1. CoGa2O6 (space group Pnnm, orthorhombic): r2SCAN average volume per atom 10 Å3/atom
2. Sc2Ir3PdSi4 (space group P-4m2): SevenNet-0 (machine-learned potential) average volume per atom 16 Å3/atom